Q: What does r2SCAN give for a neutral Zr vacancy (site 1 of 3) in HfZr5C5 (P-1) (33-atom cell)?
A: The average displacement of first-nearest-neighbor atoms away from the defect site is 0.144 Å and the largest displacement magnitude among host-lattice atoms is 0.148 Å.

Task: estimate the r2SCAN result for a neutral V vacancy in TaVRh6 (P4/mmm) (32-atom cell).
Answer: average displacement of first-nearest-neighbor atoms away from the defect site 0.018 Å and largest displacement magnitude among host-lattice atoms 0.044 Å